Within r2SCAN+rVV10, K2TlGaI4 (P2/m) is found to have a calculated least direct gap with spin-orbit coupling of 2.94 eV. Within r2SCAN+rVV10, Sr3SnN (C2/m, No. 12) is found to have a calculated least direct gap with spin-orbit coupling of 0.51 eV.